AlMeCl2 adsorbed on α-cristobalite SiO2(101) with 2.4 OSiMe3 and 2.4 OH per nm², molecular adsorption, coverage 0.61 nm⁻² | r²SCAN+rVV10 (remark: distant slab atoms move, so it may depend on the cell's size; one of several forms of this termination) | length of the shortest adsorbate-to-surface Al-O bond: 1.92 Å | shortest H···Cl hydrogen-bond distance (surface O-H donor): 2.45 Å | largest Δd(Al-Cl) on adsorption: 0.065 Å | largest Δd(Al-C) on adsorption: 0.019 Å | largest Δd(C-H) on adsorption: 0.004 Å